Calculations on Cs on the Na site in double perovskite LaMgNaO6Te (1 in every 4 substituted) with r²SCAN yield a computed widest gap near the Fermi level of 3.370 eV and a computed gap between filled and empty levels of 3.370 eV.
With r²SCAN, we obtain for Cl substituting for B in YB6 (Pm-3m) (1 in 24) (remark: doubtful) a substitution energy of 4.39 eV.
With LDA, we obtain for Bi on the Sb site in silver antimonate (AgSbO3) (No. 12) (1 in every 6 substituted) a computed gap between filled and empty levels of 0.000 eV.
With BEEF-vdW, we obtain for a neutral Sn-on-Ti antisite in ScTiSnN (P-3m1) (32-atom cell, from the pure elements) (remark: doubtful: it includes the strain energy of another functional's geometry) a defect formation energy of 4.81 eV.